{"formula": "bare α-Al2O3(0001)", "case": "surface Al atom (bonded to 3 O, and to N of the adsorbate; 0.5 Å above the adsorbate-free surface's top heavy atom) beside intact adsorbed SiH2(NHtBu)2, coverage 0.73 per nm²", "xc": "HSE06 ΔSCF on r2SCAN+rVV10 geometries", "remark": "its lab check passed, but had no case like this; partly dissociated, with a bond stretched by over 18%; its calibration, in a metal, may not carry over; a bond of the surface opens", "BE(Al 2p3/2) relative to E_vac of the surface prior to adsorption (single-line experimental calibration) [eV]": 78.34}